Calculated properties

Pb₂C in Fm3̄m by PET-OMAD-S (machine-learned potential) => c11 101.0 GPa, c12 42.69 GPa, c44 -17.73 GPa
Cu₂SnTe₃ in Imm2, +0.5% (010) biaxial strain by TM => density of states N(E) averaged over approximately EF ± 0.2 eV 0.116 states/eV per atom
SrPbCr₂O₈ in I4̄m2 by DFT (PBEsol) => orientationally averaged effective hole mass (harmonic average) 1.848 m₀, shear modulus (VRH average) 18.72 GPa, VRH Young's modulus 51.23 GPa, c11 111.1 GPa, c12 18.30 GPa
ordered Si₀.₅Ge₀.₃Sn₀.₂ in Cm, +1.5% axial strain in the [001] direction by r2SCAN meta-GGA => volume per atom 24 Å³ per atom
MoIrRu₃Ni₃ in P4̄m2, in the unit cell of MoIrCo₃Ni₃ by DFT (PBEsol) => mean nearest-neighbour distance 2.502 Å, mean bond length between the Ru site and its 12 nearest neighbours 2.524 Å
CS₂ in Pbcn by evGW0@r2SCAN => calculated minimum direct energy gap 6.402 eV
Hf₂ZrSe₄Te₂ in P3̄m1 by r2SCAN+D3(BJ) => unit-cell parameter a 3.830 Å, c lattice constant 19.20 Å, mass per unit volume 6.942 g/cc, mean nearest-neighbour distance 2.719 Å
Ga5P2AsSb2 in Imm2 by HSE06 hybrid DFT => calculated energy band gap 1.0 eV
SrCaFeSnO₆ in F4̄3m by DFT (PBEsol) => density of states N(E) averaged over approximately EF ± 0.2 eV 0.459 states/eV per atom, spin polarization near the Fermi level -68.76 %, largest on-site spin moment 2.620 μB
ZrCrAs in Pnma by DFT (PBEsol) (remark: without LO-TO splitting) => highest Γ-point phonon frequency 304 cm-1
SiCl₃ in R3̄, -0.8% (0001) biaxial strain by HSE06+D3 => conduction-band effective mass 1.60 m₀
IrF4 in Fdd2, +0.5% biaxial strain in the (100) plane by r2SCAN meta-GGA => largest Ir–ligand distance in the first coordination shell 2.022 Å, lattice strain Δd/d0 of the (100) planes -0.502 %